- Cu_i in amorphous GeO2, charge +2, Fermi level at mid-gap, mean over cells' lowest sites: HSE06 on r²SCAN geometries (remark: not checked against measurements; a learned potential made the glass) E_sol (ref. free Cu atom) -2.63 eV
- amorphous SiOCN with 11% H (modelled as Si40O40N18C10H14), one Xe atom, at one cell's lowest site, centred 2.91 Å from the nearest atom of the undisturbed glass, closest contact Xe to H 2.91 Å: PBE0-D3(BJ) on r²SCAN+rVV10 geometries (remark: not checked against measurements; the glass is a bond-switching model) energy of solution from the gas phase (negative if energetically favourable) -0.45 eV
- CuAl2 in I4/mcm, #140, bound O–vacancy pair, with the vacancy on the Cu site,, O next to 4 Al, including the vacancy's formation, O taken from O2 gas, removed Cu referred to the pure element: RPBE on rescaled r²SCAN geometries (remark: not checked against measurements) E_sol (no ZPE) -2.35 eV, energy of dissolution (r2SCAN ZPVE included) -2.32 eV
- added Na atom in hydrogenated amorphous silicon carbide with 42% H (SiC:H), charge +1, Fermi level at mid-gap, mean over cells' lowest sites: r²SCAN+rVV10 on r²SCAN geometries (remark: not checked against measurements; the glass is a bond-switching model) dissolution energy relative to bulk Na -0.06 eV, E_sol (ref. free Na atom) -1.19 eV